Calculated properties

According to TASK, substitutional nitrogen (N_O) with additional fluorine near the a-HfO2/a-In2O3 heterointerface (5.5 Å into the amorphous In2O3 from interface 1) (remark: one site in one model; one charge is only metastable; the glass itself may hold the carrier; includes a wider rearrangement of the stack; an unsure charge correction; its depth differs with its charge; the same calculation in HSE06 missed its lab check) has a transition level above valence band of amorphous In2O3 (+6/+5) of 2.71 eV and a transition level above valence band of amorphous In2O3 (+5/+4) of -0.77 eV.